DFT results

r2SCAN+rVV10 run on free-standing (011) slab of monoclinic (P21/c) ZrO2 with 8 cation layers, HF coverage of 3 per 38 Å² on each side (remark: not checked against measurements) finished: mean bond distance from surface OH to its 3 neighbouring cations = 2.29 Å, average Bader charge of surface OH bonded to 3 cations = -0.69 e, mean d(M–H2O) for surface H2O bonded to 1 cation = 2.31 Å, avg. H2O Bader charge (at the surface, bound to 1 cation) = 0.06 e
r2SCAN+rVV10 run on polar o-phase (Pca21) HfO2 (101) film with 12 layers of metal ions and vacuum on both sides, polar axis ∥ c, H2O adsorbed on both sides (3 per side per 36 Å² cell), the positive side losing 1 H⁺ per cell to the negative side (remark: not checked against measurements) finished: mean metal–OH distance for OH bonded to 3 metal atoms at the positive polar face = 2.24 Å, mean q_Bader of OH bound to 3 cations (P+ surface) = -0.67 e